Calculated properties

Q: What does PET-OMat-S (machine-learned potential) give for HfTiSiGe [Pm]?
A: The shear modulus (Hill average) is 75.75 GPa, the Young's modulus (Hill average) is 191.9 GPa, the Poisson's ratio (Hill average) is 0.267, the longitudinal speed of sound in a polycrystal is 5.416 km/s, the transverse speed of sound in a polycrystal is 3.056 km/s and the elastic Debye temperature is 395.6 K.